Simulation summary

Q: What does r2SCAN give for a-In-Ga-Zn-O (In:Ga:Zn = 1:1:4) containing an O_i defect (remark: a learned potential made the glass; not checked against measurements; it may sooner change its charge at most sites; a lower hop is often missed)?
A: The standard deviation over sites of the lowest single-hop barrier (charge 0, the O-O bond passes to another pair of O) is 0.27 eV.

Q: What does DD-PBE0 give for the Cl_O defect in a-In-Ga-Zn-O with a cation ratio of In:Ga:Zn = 5:1:3 (remark: a learned potential made the glass; not checked against measurements; a lower hop is often missed; one hop doesn't show how mobile it is)?
A: The σ(Em,min) over sites, Cl single hop, q = +1 is 0.71 eV.

Task: estimate the DD-PBE0 result for O-site vacancy in amorphous quaternary In–Ga–Zn–O, In:Ga:Zn = 2:1:3 (remark: a learned potential made the glass; not checked against measurements; in r2SCAN it would probably ionise first at most sites; a larger cell would probably lower r2SCAN's barrier at most sites).
Answer: standard deviation across sites of the minimum activation energy for a single vacancy jump, in the 0 charge state 0.59 eV

Task: estimate the HSE06 (relaxed in HSE06) result for interstitial fluorine in amorphous gallium zinc oxide (Ga:Zn = 1:5) (remark: a learned potential made the glass; not checked against measurements; a lower hop is often missed; one hop doesn't show how mobile it is).
Answer: σ(Em,min) over sites, F single hop, q = -1 0.30 eV

Q: What does HSE06 give for substitutional F on the O site in amorphous In-Zn-O (In:Zn = 1:1) (remark: a learned potential made the glass; not checked against measurements; a lower hop is often missed; one hop doesn't show how mobile it is; the sites that gave a value needn't be typical)?
A: The σ(Em,min) over sites, F single hop, q = +1 is 0.67 eV.

Q: What does r2SCAN give for the Cl_O defect in a-In-Ga-Zn-O with a cation ratio of In:Ga:Zn = 2:3:1 (remark: a learned potential made the glass; not checked against measurements; a lower hop is often missed; one hop doesn't show how mobile it is; the sites that gave a value needn't be typical)?
A: The σ(Em,min) over sites, Cl single hop, q = +1 is 0.33 eV.

Task: estimate the HSE06 result for interstitial hydrogen in amorphous indium silicon oxide (In:Si = 5:1) (remark: a learned potential made the glass; not checked against measurements).
Answer: standard deviation across sites of the minimum activation energy for a single proton jump to another O, in the +1 charge state 0.29 eV

Q: What does r2SCAN give for interstitial fluorine in amorphous indium gallium oxide (In:Ga = 3:1) (remark: a learned potential made the glass; not checked against measurements; a lower hop is often missed; one hop doesn't show how mobile it is)?
A: The σ(Em,min) over sites, F single hop, q = -1 is 0.41 eV.

Q: What does HSE06 give for an O vacancy holding one H in amorphous In-W oxide (In:W = 14:1) (remark: a learned potential made the glass; not checked against measurements; only 6 of 12 sites gave a value; in r2SCAN it would probably ionise first at most sites)?
A: The site-to-site standard deviation of the minimum single-hop barrier from metal-bound H to a hydroxyl, q = +1 is 0.14 eV.